Simulation summary

At the GGA-PBEsol level, CsHg2AlTe4 in I222 shows a polycrystalline shear modulus in the Voigt-Reuss-Hill approximation of 7.52 GPa, an E_VRH of 19.15 GPa, a νH of 0.274, a longitudinal sound speed in the polycrystalline material of 2.014 km s⁻¹ and a S-wave velocity of the polycrystalline material of 1.123 km s⁻¹.

According to HSE, monoclinic MnAu3Mg in P21/m has a ΔHf of -0.4 eV atom⁻¹.